- zincblende gallium arsenide (F-43m), Er-on-Ga substitution, electrically neutral: HSE06 (partly with r2SCAN force constants) + T-matrix (remark: not checked against measurements; from a small supercell, whose images affect the defect strongly) resonant phonon-scattering frequency 1.4 THz
- germanium-I, substitutional Rh atom, charge state -1: HSE06 (partly with r2SCAN force constants) + T-matrix (remark: not checked against measurements; rough, as its electronic state depends on the k-points; rough, as an atom is too loosely held to be harmonic; the force constants are rough) resonant phonon-scattering frequency 0.70 THz
- zincblende silicon carbide, Mo-on-C substitution, defect charge +2, Mo relaxes away from the ideal site: r2SCAN + T-matrix (remark: not checked against measurements; the defect's scattering is probably a little low; a weak resonance can come from the cell's size) resonant phonon-scattering frequency 3.7 THz
- alpha-alumina (R-3c), Ca-on-Al substitution, charge state -1: r2SCAN + T-matrix (remark: not checked against measurements; the defect's scattering is probably a little low; a weak resonance can come from the cell's size) resonant phonon-scattering frequency 5.1 THz
- magnesium oxide (Fm-3m), Ce-on-Mg substitution, charge state +2: HSE06 (partly with r2SCAN force constants) + T-matrix (remark: not checked against measurements; the defect's scattering is probably a little low; a weak resonance can come from the cell's size) resonant phonon-scattering frequency 4.0 THz
- wurtzite aluminum nitride (P63mc), Ba-on-Al substitution, charge state -1: r2SCAN + T-matrix (remark: not checked against measurements; the defect's scattering is probably a little low; a weak resonance can come from the cell's size) resonant phonon-scattering frequency 2.6 THz
- β-silicon nitride, Sb-on-Si substitution, charge state -1, Sb relaxed off-center, resembling an interstitial–vacancy pair: r2SCAN + T-matrix (remark: not checked against measurements; the defect's scattering is probably a little low; a weak resonance can come from the cell's size; this method makes the pure crystal's conductivity far too high) resonant phonon-scattering frequency 3.3 THz
- zincblende indium arsenide (F-43m), Ga-on-In substitution, electrically neutral: HSE06 (partly with r2SCAN force constants) + T-matrix (remark: not checked against measurements) resonant phonon-scattering frequency 2.5 THz
- carbon (Fd-3m), substitutional O atom, -1 charge state with 1 unpaired e⁻: PBEsol (partly with r2SCAN force constants) + T-matrix (remark: not checked against measurements; leaves out scattering by the defect's spin or reorientation; rough, as its spin state depends on the k-points) resonant phonon-scattering frequency 8.6 THz
- zinc-blende AlP (F-43m), As on Al's site, neutral: PBEsol (partly with r2SCAN force constants) + T-matrix (remark: not checked against measurements; from a small supercell, whose images affect the defect strongly) resonant phonon-scattering frequency 2.3 THz
- wurtzite zinc oxide (P63mc), S-on-O substitution, electrically neutral: HSE06 (partly with r2SCAN force constants) + T-matrix (remark: not checked against measurements) resonant phonon-scattering frequency 2.6 THz
- zinc-blende BP (F-43m), interstitial H, charge -1: HSE06 (partly with r2SCAN force constants) + T-matrix (remark: not checked against measurements; from a small supercell, whose images affect the defect strongly) resonant phonon-scattering frequency 6.4 THz
- diamond cubic silicon, substitutional Se atom, charge state +2: HSE06 (partly with r2SCAN force constants) + T-matrix (remark: not checked against measurements; from a small supercell, whose images affect the defect strongly) resonant phonon-scattering frequency 7.1 THz
- cubic boron arsenide, P-on-B substitution, electrically neutral: HSE06 (partly with r2SCAN force constants) + T-matrix (remark: not checked against measurements; rough, as its electronic state depends on the k-points; the force constants are rough) resonant phonon-scattering frequency 2.1 THz
- zincblende boron nitride, P interstitial, charge state +1: PBEsol (partly with r2SCAN force constants) + T-matrix (remark: not checked against measurements; the defect's scattering is probably a little low; a weak resonance can come from the cell's size) resonant phonon-scattering frequency 5.4 THz
- zincblende zinc selenide (F-43m), Be-on-Zn substitution, electrically neutral: PBEsol (partly with r2SCAN force constants) + T-matrix (remark: not checked against measurements; a lower structure may have been missed; this charge state may not be the stable one) resonant phonon-scattering frequency 3.0 THz
- wurtzite GaN (P63mc), Au on Ga's site, charge +1, 3 unpaired electrons: PBEsol (partly with r2SCAN force constants) + T-matrix (remark: not checked against measurements; the defect's scattering is probably a little low; a weak resonance can come from the cell's size; leaves out scattering by the defect's spin or reorientation; from a small supercell, whose images affect the defect strongly) resonant phonon-scattering frequency 2.0 THz
- alpha-gallium oxide, Hf-on-Ga substitution, charge state +1: PBEsol (partly with r2SCAN force constants) + T-matrix (remark: not checked against measurements; the defect's scattering is probably a little low; a weak resonance can come from the cell's size) resonant phonon-scattering frequency 2.8 THz
- zincblende GeSi (F-43m), Sn-on-Si substitution, modeled as ordered, uncharged defect: r2SCAN + T-matrix (remark: not checked against measurements; the real, disordered material conducts heat much less well) resonant phonon-scattering frequency 2.2 THz
- wurtzite indium nitride, Ga-on-In substitution, electrically neutral: PBEsol (partly with r2SCAN force constants) + T-matrix (remark: not checked against measurements; the host's gap nearly or wholly closes in this functional) resonant phonon-scattering frequency 4.7 THz
- zinc-blende InP (F-43m), Sn on In's site, charge +1: PBEsol (partly with r2SCAN force constants) + T-matrix (remark: not checked against measurements; the defect's scattering is probably a little low; a weak resonance can come from the cell's size) resonant phonon-scattering frequency 2.7 THz
- cubic aluminum arsenide, Sn-on-Al substitution, charge state +1: PBEsol (partly with r2SCAN force constants) + T-matrix (remark: not checked against measurements; the defect's scattering is probably a little low; a weak resonance can come from the cell's size) resonant phonon-scattering frequency 1.9 THz